{"compound": "KNa2Cl3 (potassium sodium chloride)", "space_group": "Immm", "system": "+3% axial strain along [100] at fixed cross-section", "method": "AM05", "E_strained − E_unstrained [meV per atom]": 2.495, "uniaxial stress (tension positive) [GPa]": 0.979}
{"compound": "CdPbS2 (cadmium lead sulfide)", "space_group": "R3m", "method": "DFT-PBE", "lowest optical phonon frequency at Γ (imaginary shown as negative) [cm^-1]": 22.97}
{"compound": "intermetallic FeAuGa2", "space_group": "P4/mmm", "method": "DFT-PBE", "lowest optical phonon frequency at Γ (imaginary shown as negative) [cm^-1]": -25.89}
{"compound": "CaSrPb2O6", "space_group": "P4/mmm", "system": "on the lattice of CaSrHf2O6", "method": "DFT-PBE", "remark": "doubtful: so small a gap may close between the k-points", "calculated energy gap [eV]": 0.06}
{"compound": "ZrMoS4", "system": "sheet, +1.2% biaxial strain in its plane", "method": "DFT-PBEsol", "WF [eV]": 6.21}
{"compound": "Lu2TaNbO8", "space_group": "Immm", "system": "+2.4% uniaxial strain along [001]", "method": "HSE06@PBE", "calculated smallest direct gap [eV]": 4.451}
{"compound": "intermetallic RuW7", "space_group": "Im-3m", "system": "uniaxially strained by -0.8% along [111]", "method": "DFT-PBE", "density of states within about 0.2 eV of the Fermi energy [states/eV per atom]": 0.675}
{"compound": "hexagonal diamond silicon", "space_group": "P63/mmc", "method": "SCC-DFTB (tight binding)", "lowest optical phonon frequency at Γ (imaginary shown as negative) [cm^-1]": 125.6}
{"compound": "Ti2Nb3N5", "space_group": "R-3m", "system": "-1% biaxial strain in the (11-20) plane", "method": "DFT-PBE", "ε⊥ (normal to the (11-20) plane) [%]": 0.806}
{"compound": "Na2Cu2TeO6", "space_group": "C2/m", "method": "r2SCAN+rVV10", "remark": "doubtful: it includes the strain energy of another functional's geometry", "formation energy per atom [eV atom⁻¹]": -1.31}
{"compound": "WRu", "space_group": "Cmmm", "system": "on the lattice of WMo", "method": "DFT (r2SCAN)", "density of states within about 0.2 eV of the Fermi energy [states/eV per atom]": 1.242, "avg. Fermi velocity vF [10⁵ m/s]": 4.261}
{"compound": "BaYO3 (barium yttrium oxide)", "space_group": "Imma", "method": "AM05", "density of states within about 0.2 eV of the Fermi energy [states/eV per atom]": 1.358, "arithmetic mean of the Voigt and Reuss shear moduli [GPa]": 39.81, "aggregate Young's modulus Y (VRH) [GPa]": 105.2, "Poisson's ratio from the Hill-averaged bulk and shear moduli": 0.321, "aggregate compressional wave velocity VP [km s⁻¹]": 5.260, "transverse elastic wave velocity in the polycrystal [km s⁻¹]": 2.698}